Crystal & System & Theory & Remark & Result \\
\hline
Ni vacancy (V_Ni) in amorphous Ni$_{55}$W$_{45}$ & mean over sites & RPBE on r2SCAN geometries & not checked against measurements; a learned potential made the glass; sites were chosen for an easy hop of the host's atom & formation energy referenced to bulk Ni 1.34 eV \\
amorphous Al$_{2}$O$_{3}$ surface with an OH density of 7.2 nm⁻² & reaction O-H* + Mo(NtBu)2(NMe2)2 → O-Mo(NtBu)2(NMe2)* + HNMe2 (Mo(NtBu)2(NMe2)2 = bis(tert-butylimido)bis(dimethylamido)molybdenum) at a full inhibitor layer of butylphosphonic acid (bound by BuPO3H2 + OH* → PC4H10O3* + H2O; 5.4 per nm²), 1.11 nm² cell, gas at 10 Pa & transition-state theory on rev-vdW-DF2//r2SCAN+rVV10 & not checked against measurements; crowded by its periodic images; from a constrained structure, not a true saddle; one patch of a glass that a learned potential made; the final products' energy is unknown; the reference layer relaxed to a lower form; the slab has a lower form; with estimated vibrations & log10 of the site-normalized net reaction rate in s⁻¹ at 150 °C, with competing channels neglected -222.2; log10 of the site-normalized net reaction rate in s⁻¹ at 250 °C, with competing channels neglected -180.9; log10 of the site-normalized net reaction rate in s⁻¹ at 350 °C, with competing channels neglected -152.7 \\